DFT results

At the HSE06 hybrid DFT level, the (101̄1) facet of trigonal Zn₂MgN₂ [P3̄m1] (outermost layer Zn, subsurface N, from the bulk band edges) shows an electron affinity of 2.76 eV.

At the r2SCAN meta-GGA level, the (110) surface of Bi2O2(SO4) [C2/c] (ending in O (out of 5 O) over O (out of OS), S (out of OS), 4 O (out of 5 O) and Bi, from the bulk band edges) shows an electron affinity of 4.40 eV.

At the HSE06 hybrid DFT level, the (010) facet of monoclinic Zn₂Na₂O₃ [P2₁/c] (outermost layer Na, subsurface Zn, from the bulk band edges) shows an electron affinity of 1.97 eV.

According to HSE06 hybrid DFT, the (112) facet of defect chalcopyrite cadmium gallium selenide (outermost layer Se, subsurface 0.5 Se (out of 2 Se) and Se, from the bulk band edges) has an electron affinity of 4.58 eV.

According to HSE06 hybrid DFT, the (110) surface of Ca2Hf3O8 [C2/m] (ending in O over O and Ca, from the bulk band edges) has an electron affinity of 1.54 eV.

According to r2SCAN meta-GGA, the (210) facet of orthorhombic calcium peroxide [Pna2₁] (outermost layer O, subsurface Ca, from the bulk band edges) has an electron affinity of 0.54 eV.

At the HSE06 hybrid DFT level, the (130) facet of monoclinic AgSnO₅P [C2/c] (outermost layer 2 O, subsurface 2 O and O, from the bulk band edges) shows an electron affinity of 4.27 eV.

According to HSE06 hybrid DFT, the (101̄1) facet of trigonal MnZnMgF₆ [P3̄1c] (outermost layer F, subsurface F and Zn, from the bulk band edges) has an electron affinity of 2.13 eV.

According to r2SCAN+rVV10, the (001) facet of monoclinic PdH₂S₄O₁₄ [P2₁/c] (outermost layer O, subsurface O and O, from the bulk band edges) has an electron affinity of 5.62 eV.

According to HSE06 hybrid DFT, the (111̄) facet of stranskiite (CuZn₂As₂O₈) (outermost layer O, subsurface O and ZnO, from the bulk band edges) has an electron affinity of 5.57 eV.

At the r2SCAN meta-GGA level, the (100) facet of triclinic V₉Te₈ [P1] (outermost layer 2 Te, subsurface V, from the bulk band edges) shows an electron affinity of 4.72 eV.

At the r2SCAN meta-GGA level, the (100) facet of orthorhombic ordered BaHf₀.₇₅Ti₀.₂₅O₃ [Amm2] (outermost layer BaO, subsurface TiO₂, from the bulk band edges) shows an electron affinity of 0.06 eV.

At the HSE06 hybrid DFT level, the (101̄2) facet of trigonal Mg₂CaSb₂ [P3̄m1] (outermost layer Sb, subsurface Mg, from the bulk band edges) shows an electron affinity of 3.21 eV.

At the r2SCAN+rVV10 level, the (001) facet of tetragonal ordered Mg₀.₂₅Hg₀.₇₅Se [I4̄2m] (outermost layer half a layer of Hg, subsurface 2 Se, from the bulk band edges) shows an electron affinity of 5.34 eV.

According to HSE06 hybrid DFT, the (001) facet of triclinic CrSr₂N₃ [P1̄] (outermost layer N, subsurface Sr, from the bulk band edges) has an electron affinity of 1.96 eV.

According to r2SCAN meta-GGA, the (100) facet of monoclinic SrSi₇N₁₀ [Pc] (outermost layer half a layer of Sr, subsurface N, from the bulk band edges) has an electron affinity of 1.07 eV.

At the HSE06 hybrid DFT level, the (111̄) facet of monoclinic ordered BeGeAs₁.₅P₀.₅ [C2] (outermost layer P, subsurface BeGe, from the bulk band edges) shows an electron affinity of 4.18 eV.

At the r2SCAN meta-GGA level, the (001) facet of β-dicalcium silicate (outermost layer CaO, subsurface O, from the bulk band edges) shows an electron affinity of -0.63 eV.

According to HSE06 hybrid DFT, the (110) facet of monoclinic AgCaGe₂O₆ [C2/c] (outermost layer O, subsurface Ca, from the bulk band edges) has an electron affinity of 5.13 eV.

According to HSE06 hybrid DFT, the (100) facet of monoclinic GaScO₃ [C2/c] (outermost layer Ga, subsurface O, from the bulk band edges) has an electron affinity of 3.47 eV.

At the r2SCAN+rVV10 level, the (001) surface of ZnInAlTe3Se [P1] (ending in half a plane of In over 2 Te, from the bulk band edges) shows an electron affinity of 3.51 eV.

At the r2SCAN+rVV10 level, the (101̄0) facet of trigonal Sr₃Se₂S [P3̄m1] (outermost layer Sr (out of SrSe), subsurface Se (out of SrSe) and SrS, from the bulk band edges) shows an electron affinity of 0.30 eV.

According to HSE06 hybrid DFT, the (101) facet of α-zinc diphosphide (outermost layer ZnP, subsurface P, from the bulk band edges) has an electron affinity of 3.60 eV.

At the HSE06 hybrid DFT level, the (110) surface of Ag2In2TeSe3 [C2] (ending in Te over In, from the bulk band edges) shows an electron affinity of 4.78 eV.